vacancy of O at the head-to-tail 90° domain wall on (011) in polar orthorhombic (Pca21) Hf0.5Zr0.5O2, a twin that exchanges b and c, by the operation (a,c,b), cations ordered in planes that alternate along a, charge 0, defect at (0.25, 0.75, 0.75) of the non-polar parent's cell, 3-fold O site, one defect per 75 Å² of wall, wall moving with oxygen staying in its cation tetrahedron by PBEsol on r2SCAN+rVV10 geometries (remark: not checked against measurements; the wall slides freely from some places) => overall energy barrier for the domain wall to pass the defect, easier direction 0.320 eV, overall activation energy for the domain wall to cross the defect, harder direction 0.321 eV